Calculated properties

carbon dangling bond (C on a top-layer Si site, with three C neighbors) near the interface between SiO2 and the polar faces of 4H-SiC (model 4), 0.9 Å into the 4H-SiC from interface 1, the Si face, (0001), of 4H-SiC against SiO2, total charge +1, reaction: C-H + H in a bond of the channel → bare C + H2 by r2SCAN (remark: one path at one site in one model; the bonds that change differ from those named; the reactants have a lower arrangement; the same calculation in HSE06 missed its lab check) => forward barrier height 1.87 eV, reaction energy 0.87 eV
elemental silicon (space group #227), Si PKA, single 17.2 eV recoil along [1 -0.62 0.12] in a 144-atom cell at 0 K, 4-fold Si coordination, launched 43° from the vector to a bonded neighbour, initial line of flight passing 1.0 Å from the Si atom 3.7 Å ahead by r²SCAN molecular dynamics => kinetic energy of the primary knock-on atom at 37.35 fs 2.91 eV, kinetic energy of the primary knock-on atom at 55.55 fs 1.36 eV
vacancy-compensated Sc-doped Hf0.5Zr0.5O2 (monoclinic, P21/c) with 18.8% Sc on cation sites and 4.69% vacancies on O sites, zero stress, one Hf13Zr13Sc6O61 special quasirandom structure (SQS) by r²SCAN+rVV10 => ECN(Sc) 6.1, average bond length lav of Sc 2.119 Å, ECN(Hf) 6.5, average bond length lav of Hf 2.116 Å, ECN(Zr) 6.5, average bond length lav of Zr 2.135 Å
elemental ruthenium (space group #194), decohesion at a (0001) layer of sulfur atoms substituting for ruthenium, sulfur sheet concentration 3.95/nm², equivalent to 1 in every 4 primitive planar cells, neutral supercell, split at an interlayer distance of 2.13 Å by RPBE on rescaled r²SCAN geometries (remark: the same calculation in r2SCAN missed its lab check) => change in relaxed work of separation per S atom (bulk-to-surface segregation energy, negative if embrittling) -2.26 eV, relative change in relaxed cleavage energy compared with the pristine crystal -28.6 %